First-principles data

DFT-LDA gives ruthenium at the Σ13 (320) symmetric tilt boundary about the [001] axis in fcc copper (Cu-site substitution, solute areal density 4.34 nm⁻²) (remark: the functionals differ on the solute's moment) a magnetic moment of the Ru solute of 0.00 μB.